r²SCAN run on amorphous InGaZnO4, In atom (bonded to 5 O and 1 H; to 6 O without the defect; 2.30 Å from the defect) at an O vacancy holding two H (charge +2; as one H on metal and a hydroxyl; the missing O was bonded to 3 In and 1 Zn; nearest metals Zn at 1.7 Å, In at 2.2 Å, In at 2.3 Å, In at 2.5 Å and Zn at 3.0 Å) (remark: not checked against measurements; a learned potential made the glass; without the cell's charged background, about 0.2 eV higher per unit of positive charge; with the core hole its sign may differ) finished: initial-state indium 1s core-electron binding energy minus its mean value in the film without defects = 0.08 eV, In 1s binding energy shift without final-state effects, relative to the same atom in the absence of the defect = 0.37 eV